- amorphous In2O3, In atom (bonded to 6 O; 3.53 Å from the defect) at interstitial H (charge +1; as a hydroxyl; nearest metals In at 2.6 Å, In at 2.6 Å, In at 2.8 Å, In at 2.8 Å and In at 3.5 Å): HSE06 on r2SCAN geometries (remark: such values missed their lab check, which had only other elements; a learned potential made the glass) C_Q(¹¹⁵In) 154 MHz
- low-density non-crystalline InGaZnO$_4$ (mass density 4.75 g/cm³), In atom (bonded to 6 O; 3.84 Å from the defect) at an O vacancy (charge 0; the missing O was bonded to 2 Ga and 1 Zn; nearest metals Zn at 1.3 Å, Ga at 1.6 Å, Ga at 1.7 Å, Ga at 3.5 Å and In at 3.8 Å): r²SCAN (remark: such values missed their lab check, which had only other elements; a learned potential made the glass; the sign means little, as η is near 1) C_Q(¹¹⁵In) 236 MHz, EFG asymmetry parameter η 0.95
- a-In-Zn-O (cation ratio In:Zn = 5:1), In atom (neighbours O at 2.00, 2.06, 2.10, 2.18 and 2.33 Å; nearest metal In at 3.24 Å; 2.87 Å from the defect) at interstitial H (charge +1; as a hydroxyl; nearest metals In at 2.5 Å, In at 2.6 Å, In at 2.7 Å, In at 2.9 Å and In at 3.0 Å): HSE06 on r2SCAN geometries (remark: such values missed their lab check, which had only other elements; a learned potential made the glass) C_Q(¹¹⁵In) -239 MHz, EFG asymmetry parameter η 0.87
- amorphous In-Ga oxide (In:Ga = 3:1), In atom (bonded to 5 O; 3.06 Å from the defect) at interstitial H (charge -1; as a hydroxyl; nearest metals Ga at 2.5 Å, In at 2.6 Å, In at 2.9 Å, Ga at 3.0 Å and In at 3.1 Å): LAK on r2SCAN geometries (remark: such values missed their lab check, which had only other elements; a learned potential made the glass; metals trap two of the electrons, and in HSE06 such forms are almost never as stable as charge +1; the sign means little, as η is near 1) C_Q(¹¹⁵In) 165 MHz
- amorphous 3:1:2 indium-gallium-zinc oxide, In atom (bonded to 6 O at 2.05 to 2.39 Å), defect-free, quenched sample 3: LAK on r2SCAN geometries (remark: such values missed their lab check, which had only other elements; a learned potential made the glass) C_Q(¹¹⁵In) -278 MHz
- amorphous 10:1:1 indium-gallium-zinc oxide, In atom (bonded to 6 O; 3.80 Å from the defect) at interstitial H (charge -1; as a hydroxyl; nearest metals In at 2.4 Å, In at 2.5 Å, In at 2.6 Å, In at 2.9 Å and In at 3.1 Å): LAK on r2SCAN geometries (remark: such values missed their lab check, which had only other elements; a learned potential made the glass; it may ionize in a larger cell; metals trap two of the electrons, and in HSE06 such forms are almost never as stable as charge +1) C_Q(¹¹⁵In) -345 MHz
- amorphous 4:2:3 indium-gallium-zinc oxide, In atom (with a share of the trapped electrons; neighbours O at 2.10, 2.15, 2.17 and 2.29 Å; nearest metal Zn at 3.18 Å; 3.62 Å from the defect) at interstitial H (charge -1; as a hydroxyl; nearest metals Zn at 2.3 Å, Zn at 2.5 Å, Zn at 2.7 Å, In at 2.7 Å and In at 2.8 Å): LAK on r2SCAN geometries (remark: such values missed their lab check, which had only other elements; a learned potential made the glass; it may ionize in a larger cell; metals trap two of the electrons, and in HSE06 such forms are almost never as stable as charge +1) C_Q(¹¹⁵In) 257 MHz, EFG asymmetry parameter η 0.49
- amorphous In-Ga-Zn oxide (In:Ga:Zn = 5:1:3), In atom (bonded to 5 O and 1 H; to 6 O without the defect; 2.06 Å from the defect) at an O vacancy holding two H (charge 0; as two H on metals; the missing O was bonded to 2 In and 1 Zn; nearest metals In at 2.1 Å, In at 2.1 Å, Zn at 2.2 Å, In at 3.2 Å and Zn at 3.2 Å): HSE06 on r2SCAN geometries (remark: such values missed their lab check, which had only other elements; a learned potential made the glass) C_Q(¹¹⁵In) -169 MHz
- a-In-Zn-O (cation ratio In:Zn = 1:2), In atom (bonded to 6 O at 2.11 to 2.41 Å), defect-free, quenched sample 2: LAK on r2SCAN geometries (remark: such values missed their lab check, which had only other elements; a learned potential made the glass) C_Q(¹¹⁵In) -217 MHz
- amorphous 4:1:1 indium-gallium-zinc oxide, In atom (bonded to 6 O; to 5 O without the defect; 3.92 Å from the defect) at an O vacancy (charge +2; the missing O was bonded to 2 In and 1 Ga; nearest metals In at 2.1 Å, In at 2.2 Å, Ga at 2.2 Å, In at 3.2 Å and In at 3.9 Å): r²SCAN (remark: such values missed their lab check, which had only other elements; a learned potential made the glass) C_Q(¹¹⁵In) 301 MHz, EFG asymmetry parameter η 0.35
- amorphous In-Ga-Zn oxide (In:Ga:Zn = 2:1:2), In atom (with a share of the trapped electrons; neighbours O at 2.16, 2.18, 2.32 and 2.36 Å; nearest metal In at 2.90 Å; 5.51 Å from the defect) at interstitial H (charge -1; as a hydroxyl; nearest metals In at 2.6 Å, In at 2.6 Å, Zn at 2.7 Å, Zn at 2.8 Å and Zn at 3.0 Å): HSE06 on r2SCAN geometries (remark: such values missed their lab check, which had only other elements; a learned potential made the glass; it may ionize in a larger cell; metals trap two of the electrons, and in HSE06 such forms are almost never as stable as charge +1; includes a lasting rearrangement of the glass) C_Q(¹¹⁵In) 171 MHz, EFG asymmetry parameter η 0.80
- a-In-Ga-O (cation ratio In:Ga = 2:1), In atom (bonded to 6 O; 2.38 Å from the defect) at interstitial H (charge -1; as a hydroxyl; nearest metals In at 2.4 Å, In at 2.6 Å, In at 2.7 Å, In at 2.8 Å and Ga at 3.1 Å): r²SCAN (remark: such values missed their lab check, which had only other elements; a learned potential made the glass; metals trap two of the electrons, and in HSE06 such forms are almost never as stable as charge +1) C_Q(¹¹⁵In) 91 MHz, EFG asymmetry parameter η 0.70
- amorphous 1:2:1 indium-gallium-zinc oxide, In atom (bonded to 5 O; 3.01 Å from the defect) at an O vacancy holding two H (charge 0; as two H on metals; the missing O was bonded to 1 Ga and 3 Zn; nearest metals Zn at 1.7 Å, Zn at 1.9 Å, Zn at 1.9 Å, Ga at 2.4 Å and In at 3.5 Å): HSE06 on r2SCAN geometries (remark: such values missed their lab check, which had only other elements; a learned potential made the glass; includes a lasting rearrangement of the glass) C_Q(¹¹⁵In) -305 MHz
- amorphous In-Ga-Zn oxide (In:Ga:Zn = 2:2:1), In atom (bonded to 6 O at 2.07 to 2.38 Å), defect-free, quenched sample 4: HSE06 on r2SCAN geometries (remark: such values missed their lab check, which had only other elements; a learned potential made the glass) C_Q(¹¹⁵In) 301 MHz
- a-In-Zn-O (cation ratio In:Zn = 1:3), In atom (bonded to 6 O; 2.53 Å from the defect) at interstitial H (charge +1; as a hydroxyl; nearest metals Zn at 2.4 Å, Zn at 2.4 Å, Zn at 2.4 Å, In at 2.5 Å and In at 2.7 Å): LAK on r2SCAN geometries (remark: such values missed their lab check, which had only other elements; a learned potential made the glass) C_Q(¹¹⁵In) -211 MHz
- amorphous 1:3:2 indium-gallium-zinc oxide, In atom (bonded to 5 O; 3.51 Å from the defect) at an O vacancy (charge 0; the missing O was bonded to 1 In and 2 Ga; nearest metals Ga at 1.5 Å, Ga at 1.6 Å, In at 2.7 Å, Zn at 3.3 Å and In at 3.5 Å): r²SCAN (remark: such values missed their lab check, which had only other elements; a learned potential made the glass) C_Q(¹¹⁵In) -219 MHz, EFG asymmetry parameter η 0.75
- amorphous In-Ga oxide (In:Ga = 1:1), In atom (bonded to 5 O at 2.04 to 2.24 Å), defect-free, quenched sample 2: r²SCAN (remark: such values missed their lab check, which had only other elements; a learned potential made the glass) C_Q(¹¹⁵In) -222 MHz, EFG asymmetry parameter η 0.55
- amorphous 2:1:3 indium-gallium-zinc oxide, In atom (bonded to 6 O at 2.09 to 2.36 Å), defect-free, quenched sample 1: r2SCAN with semicore states (remark: such values missed their lab check, which had only other elements; a learned potential made the glass; the sign means little, as η is near 1) C_Q(¹¹⁵In) -185 MHz
- amorphous 3:1:1 indium-gallium-zinc oxide, In atom (bonded to 6 O at 2.07 to 2.41 Å), defect-free, quenched sample 3: HSE06 on r2SCAN geometries (remark: such values missed their lab check, which had only other elements; a learned potential made the glass; the sign means little, as η is near 1) C_Q(¹¹⁵In) 208 MHz
- a-In-Zn-O (cation ratio In:Zn = 1:1), In atom (bonded to 6 O; 2.72 Å from the defect) at an O vacancy (charge +2; the missing O was bonded to 4 In; nearest metals In at 2.1 Å, In at 2.3 Å, In at 2.6 Å, In at 2.7 Å and Zn at 3.0 Å): HSE06 on r2SCAN geometries (remark: such values missed their lab check, which had only other elements; a learned potential made the glass; includes a lasting rearrangement of the glass) C_Q(¹¹⁵In) 208 MHz